Computed values

1. ZrN(100), initially unterminated, after 2.4 N/nm² were exchanged for 2 O each, 0.84 nm² slab cell: r²SCAN+rVV10 (remark: a rebuilt layer, which a real surface needn't reach; from a provisional projection) pre-modification mean ICOHP of the back bonds to N that survive, at surface Zr that becomes bonded to 1 added O -3.42 eV, mean ICOHP of remaining zirconium–nitrogen back bonds after the modification at surface Zr attached to 1 added O -3.65 eV